formula	case	functional	net number of unpaired spins (0.3 Å apart)	net number of unpaired spins (0.35 Å apart)	net number of unpaired spins (0.4 Å apart)	net number of unpaired spins (0.45 Å apart)	net number of unpaired spins (0.5 Å apart)	net number of unpaired spins (0.6 Å apart)
isolated neutral S–Tl atom pair	lowest-energy state found, separate α and β spatial orbitals	scalar-relativistic r²SCAN	3	3	3	1	1	1